Computed values

* Ba$_2$CuSi$_3$ (#69): r2SCAN bulk modulus K 59 GPa